{"compound": "a-HfO2 functionalized with OH at 6.7 groups/nm²", "system": "O atom (bonded to C, and to Hf of the surface) of intact adsorbed HCOOH, adsorbed at an areal density of 0.84/nm²", "method": "r2SCAN on r2SCAN+rVV10 geometries", "remark": "one small patch, and a learned potential made the glass; at best metastable, as a reacted form is lower", "ground-state Bader charge of O [e]": -1.24}
{"compound": "TaN", "space_group": "P-6m2", "system": "O hopping between interstitial positions, at the highest-energy saddle point for 3D diffusion, O coordinated by 1 N and 3 Ta", "method": "DFT (r2SCAN)", "Bader charge on O [e]": -1.04, "Bader atomic volume of oxygen [Å3]": 7.4}
{"compound": "α-Al2O3 (0001) (hydroxylated, bridging OH: 15.3 nm⁻²)", "system": "surface O atom (bonded to H and 2 Al, and to Zr of the adsorbate; level with the adsorbate-free surface's top heavy atom) beside the adsorbed product of the step O-H* + O-Zr(NMe2)3* → (O)2Zr(NMe2)2* + HNMe2 (earlier: Zr(NMe2)4 binds at O-H and loses NMe2 as HNMe2), adsorbed at an areal density of 0.73/nm²", "method": "r2SCAN on r2SCAN+rVV10 geometries", "remark": "the product may have lower forms", "ground-state Bader charge of O [e]": -1.49, "QTAIM charge of O in the presence of the core hole, including the hole's charge [e]": -0.93}
{"compound": "silanol-terminated SiO2 (α-cristobalite, (101) face) with 4.9 single ≡Si–OH sites per nm²", "system": "O atom (in C13H17HfO4; bonded to C and Hf; accepting an H bond from O) of the adsorbed product of the step O-Hf(MeCp)2(OMe)* + O3 → O-Hf(MeCp)(OMe)(MeCpO3)* (earlier: Hf(MeCp)2Me(OMe) binds at O-H and loses Me as CH4), adsorbed at an areal density of 0.61/nm²", "method": "r2SCAN on r2SCAN+rVV10 geometries", "remark": "the product may have lower forms", "ground-state Bader charge of O [e]": -1.22, "QTAIM charge of O in the presence of the core hole, including the hole's charge [e]": -0.72, "extra electrons in the adsorbate's Bader volumes with the core hole relative to the ground state (overestimate of charge transfer)": 0.15}